* bare Mo(110) surface relative to amorphous SiO2 with 4.1 OH nm⁻², initial uptake of tricarbonyl(trimethylenemethane)ruthenium after the inhibitor acetic acid (100 Pa; a layer with a one-molecule gap in each cell wherever it stays), partial pressure of the precursor: 10 Pa: transition-state theory on r²SCAN+rVV10 (no better than guessing on published processes) (remark: this method missed its lab check on sticking probabilities; first steps on ideal surfaces, not a film's selectivity; one patch of a glass that a learned potential made; the reference surface relaxed to a lower form; the slab has a lower form; this approach missed its lab check on selectivity) log10 of the uptake selectivity for Mo(110) over SiO2 (ratio of rates) at 150 °C 11.4